Simulation summary

Mg-Ti co-doped wurtzite AlN with 16.7% Mg and 16.7% Ti on the cation sites, (0001) film, ε_xx = ε_yy = -2%, single SQS cell (Al32Mg8Ti8N48), lowest unconstrained switching pathway found, 48 f.u. switched; r2SCAN+rVV10; average volume per cation in the transition-state structure 21.79 Å³; c/a ratio at the saddle point 1.654; calculated E_gap (at the transition state) 1.8 eV
zb-GaN:Nd with Nd on 25% of cation sites, σ = 0, single SQS configuration, Ga36Nd12N48; r2SCAN+rVV10; cell volume divided by the number of cation sites 26.29 Å³
cation-deficient wurtzite Al0.75Sc0.25N with 2.08% of cation sites vacant to compensate O on 6.25% of anion sites, biaxially strained (-2%) (0001) film, single Al35Sc12N45O3 SQS, coherent polarization reversal through the layered hexagonal phase; r2SCAN+rVV10; average volume per cation in the transition-state structure 19.76 Å³; c/a ratio at the saddle point 1.451; calculated E_gap (at the transition state) 2.3 eV
rock salt Al0.67Sc0.33N with Zn on 2.08% of the cation sites and Hf on 2.08% of the cation sites, stress-free, one quasi-random Al30Sc16HfZnN48 cell; r2SCAN+rVV10; cell volume divided by the number of cation sites 18.94 Å³